Calculated properties

Mg3AuN (space group Pm-3m)
functional: DFT (r2SCAN)
shear modulus: 53.8 GPa
Young's modulus: 135 GPa
Poisson ratio: 0.26
density: 6.22 g/cm³
hydrostatic bulk modulus: 93.2 GPa
universal anisotropy index: 0.03

Ba2Pt8P (space group Amm2)
functional: DFT (r2SCAN)
shear modulus: 55.7 GPa
Young's modulus: 148 GPa
Poisson ratio: 0.33
density: 14.5 g/cm³
hydrostatic bulk modulus: 142 GPa
universal anisotropy index: 0.17

HgZnTe2 (space group I-42d)
functional: r2SCAN+rVV10
shear modulus: 18.7 GPa
Young's modulus: 49.5 GPa
Poisson ratio: 0.33
density: 6.94 g/cm³
hydrostatic bulk modulus: 47.6 GPa
universal anisotropy index: 0.92

GdNiGe3 (space group Cmmm)
functional: DFT (r2SCAN)
shear modulus: 70.4 GPa
Young's modulus: 173 GPa
Poisson ratio: 0.23
density: 7.97 g/cm³
hydrostatic bulk modulus: 104 GPa
universal anisotropy index: 0.14